Computed values

compound & symmetry & system & theory & remark & γ_surf [J m-2] \\
\hline
CsI₅ (112) surface & Cmcm & - & r²SCAN+rVV10 & - & 0.17 \\
Rh₃Te₂ (110) surface & Cmcm & - & r²SCAN+rVV10 & - & 0.96 \\
Cu₂HgSnTe₂S₂ (11-1) surface & C2 & - & r²SCAN+rVV10 & - & 0.49 \\
Ba2Pd8As & Amm2 & (010) surface & r2SCAN & - & 1.04 \\
spinel CdGa2O4 & Fd-3m & (210) surface & r2SCAN & may be polar & 1.44 \\
Ca₂FeN₂ (010) surface & C2/m & - & r2SCAN & - & 1.00 \\
eta-Zr₃Zn₃O (331) surface & - & - & r²SCAN+rVV10 & - & 1.97 \\
Nb₂Pd₃Se₈ (120) surface & Pbam & - & r²SCAN+rVV10 & - & 0.41 \\
Sc₃BO₆ (221) surface & Cmc2₁ & - & r2SCAN & - & 1.24 \\
Bi₃GeS₆ (021) surface & Cmc2₁ & - & r²SCAN+rVV10 & - & 0.30 \\
Sr2Pt3In4 & P-62m & (11-21) surface & r2SCAN & - & 0.86 \\
Er₃GaS₆ (010) surface & Pnnm & - & r2SCAN & - & 0.71 \\
L12-ordered Pt₃Cu (111) surface & - & - & r²SCAN+rVV10 & - & 2.05 \\
Cs2GeTe3O12 & R-3m & (21-31) surface & r2SCAN & may be polar & 1.11 \\
Y₃InS₆ (110) surface & Cmc2₁ & - & r²SCAN+rVV10 & - & 0.71 \\
Hf3ZrC4 & Pm-3m & (100) surface & r2SCAN & - & 1.82 \\
TaSb₃O₈ (001) surface & Pc & - & r2SCAN & - & 0.51 \\
Pr₂Ir₃Al (0001) surface & R-3m & - & r2SCAN & - & 1.58 \\
Sc₃Bi₂S (103) surface & Immm & - & r2SCAN & - & 0.44 \\
CdZn₄Te₅ (11-20) surface & P3m1 & - & r²SCAN+rVV10 & - & 0.36 \\
CuZn₇Sn₈As₁₆ (103) surface & I-4 & - & r2SCAN & - & 0.76 \\
orthorhombic calcium metaplumbate (111) surface & - & - & r2SCAN & - & 1.15 \\
Hf₄Zr₃N₈ (20-1) surface & C2/m & - & r2SCAN & - & 1.53 \\
Cs₁₆CaHg₇I₈Br₂₄ (22-1) surface & Cm & - & r2SCAN & - & 0.09 \\
La8ZrTi7Sb8O48 & P312 & (10-11) surface & r2SCAN & - & 0.98 \\
K₃SeI (010) surface & Pnma & - & r²SCAN+rVV10 & perhaps lowered by a distortion & 0.30 \\
Ag₂CdGeTe₃Se (010) surface & P1 & - & r²SCAN+rVV10 & - & 0.38 \\
IrGe32Si31 & P-43m & (111) surface & r2SCAN & - & 1.34 \\
LaPm2Si4 & Immm & (001) surface & r2SCAN & - & 0.96 \\
BaAgIn₄ (130) surface & Cmcm & - & r2SCAN & - & 0.58 \\
Sc₃Zr₄N₈ (-212) surface & P-1 & - & r2SCAN & - & 1.30 \\
Pr₂CuGa₃ (10-13) surface & P3m1 & - & r2SCAN & - & 1.13 \\